Relaxed structures from a DFT study of the gas-phase protolysis RuF5 + CH3CH2OH → Ru(CH3CH2O)F4 + HF

They can include metastable forms and fragments. Learned potentials proposed many of the starting structures.

A free molecule (2 C, 4 F, 5 H, 1 O and 1 Ru atoms, quartet), relaxed in ωB97X-D3(BJ):
13
pbc="F F F"
Ru -1.742 0.884 0.5
C 1.898 -0.553 -0.688
H 1.795 -0.323 -1.758
H 2.417 -1.519 -0.587
H 2.511 0.225 -0.211
C 0.542 -0.658 -0.023
H -0.104 -1.416 -0.494
H 0.615 -0.869 1.056
O -0.106 0.631 -0.178
F -2.436 -0.72 -0.098
F -2.519 1.739 -0.929
F -1.474 2.52 1.293
F -1.396 0.058 2.116

A free molecule (2 C, 4 F, 5 H, 1 O and 1 Ru atoms, doublet), relaxed in ωB97X-D3(BJ):
13
pbc="F F F"
Ru 1.172 -1.337 0.164
C -0.734 1.497 -0.583
H -0.063 2.291 -0.223
H -1.692 1.956 -0.871
H -0.3 1.022 -1.474
C -0.986 0.468 0.5
H -1.422 0.916 1.406
H -1.618 -0.358 0.151
O 0.276 -0.066 0.992
F 2.28 -0.716 -1.09
F -0.175 -1.508 -1.17
F 0.748 -2.976 0.73
F 2.515 -1.19 1.468

The reactants' complex (2 C, 5 F, 6 H, 1 O and 1 Ru atoms, quartet), relaxed in ωB97X-D3(BJ):
15
pbc="F F F"
Ru -1.263 1.204 0.535
F -2.51 0.154 1.371
F 0.062 2.09 -0.399
F -1.804 2.699 1.383
F -2.385 1.433 -0.906
F -0.031 0.752 1.831
C 1.786 -0.705 -0.454
H 1.911 0.247 0.081
H 1.883 -0.521 -1.536
H 2.596 -1.387 -0.153
C 0.457 -1.346 -0.118
H 0.328 -1.501 0.959
H 0.306 -2.306 -0.636
O -0.678 -0.506 -0.504
H -0.659 -0.306 -1.453
